formula, symmetry, system, theory, net moment [μB per atom]
VTi3S4Te4, P3m1, -, rVV10, 0.07
CeFe2Al3 intermetallic, P6/mmm, -, DFT-LDA, 0.00
Sr2Rh4NiP3 (strontium rhodium nickel phosphide), P-4m2, ε_biax = -1% in the (100) plane, DFT (PBEsol), 0.03
Fe2ZnSi (iron zinc silicide), P4/mmm, +4.5% [001] uniaxial strain, PBEsol+SOC, 0.35
Co3NiCu2 intermetallic, P4mm, "(001) in-plane biaxial strain of +1%, no out-of-plane cell relaxation", DFT (PBEsol), 0.90
C12H10CuN12, P-1, ε_biax = +0.75% in the (001) plane, rVV10, 0.03
KReBr6, R-3, -2% biaxial strain in the (0001) plane, OFR2, 0.25
Co4Ni3Pd, P2/m, -, OFR2, 1.15